{"compound": "Mg3Hg3Se5Te", "space_group": "P3m1", "method": "r2SCAN meta-GGA", "computed VBM–CBM gap [eV]": 0.00}
{"compound": "hexagonal Ga6IrTeSe", "space_group": "#174", "method": "r2SCAN meta-GGA", "computed VBM–CBM gap [eV]": 0.00}
{"compound": "monoclinic BaZrPbO5", "space_group": "#15", "system": "under biaxial strain of +0.5% in the (100) plane", "method": "HSE06 hybrid DFT", "longest center-to-vertex distance in the Pb coordination polyhedron [Å]": 2.050, "lattice strain perpendicular to the (100) planes [%]": -0.181}
{"compound": "hexagonal RbLuTe2", "space_group": "#194", "method": "HSE06 hybrid DFT", "computed VBM–CBM gap [eV]": 2.13}
{"compound": "orthorhombic FeIrN4", "space_group": "#18", "method": "r2SCAN meta-GGA", "calculated density [g/cm3]": 10.08, "⟨d_NN⟩ [Å]": 1.564, "a-axis length [Å]": 3.932, "unit-cell edge length b [Å]": 4.773, "unit-cell parameter c [Å]": 5.338, "average distance from the Ir site to its 6 nearest neighbors [Å]": 2.052}
{"compound": "monoclinic PbVO3", "space_group": "#11", "system": "spins antiparallel between neighbouring (010) planes", "method": "DFT (PBEsol)", "net spin moment [μ_B/atom]": 0.00}
{"compound": "tetragonal CuPd5Cd2", "space_group": "#139", "system": "lattice fixed to that of AgPd5Cd2", "method": "WC", "computed VBM–CBM gap [eV]": 0.00}
{"compound": "ZnSiPAs", "space_group": "Cc", "method": "r2SCAN meta-GGA", "bulk modulus K [GPa]": 86}
{"compound": "rhombohedral BeMg3S2Se2", "space_group": "#160", "method": "DFT (PBEsol)", "lowest q = 0 optical phonon frequency ν_opt (minus sign if imaginary) [cm-1]": 39.97, "average electronic part of the relative permittivity": 4.765, "direction-averaged n(0)": 2.183, "birefringence (n_e − n_o)": -0.030}
{"compound": "tetragonal PdAu6Sn", "space_group": "#139", "system": "lattice fixed to that of PdAu6Ga", "method": "PET-OMat-S (machine-learned potential)", "VRH shear modulus G [GPa]": 18.40, "Hill-averaged Young's modulus [GPa]": 53.16, "elastic stiffness constant C11 [GPa]": 175.6, "elastic stiffness constant C12 [GPa]": 165.9, "elastic stiffness constant C13 [GPa]": 149.0, "elastic stiffness constant C33 [GPa]": 171.5}
{"compound": "monoclinic Fe2Co3Pd2", "space_group": "#12", "method": "DFT (PBEsol)", "electronic density of states near the Fermi level (within about 0.2 eV) [states/eV per atom]": 0.978, "spin polarisation in the vicinity of the Fermi level [%]": -69.31, "maximum spin magnetic moment on a single atom [Bohr magnetons]": 2.716}
{"compound": "monoclinic C6Cl4S4", "space_group": "#14", "system": "uniaxial strain ∥ [001]: -1.2%", "method": "HSE06+D3(BJ)", "computed VBM–CBM gap [eV]": 2.03}